At the DFT (r2SCAN) level, Ta2SbO6F3 (P-3c1) shows an incompressibility of 39 GPa.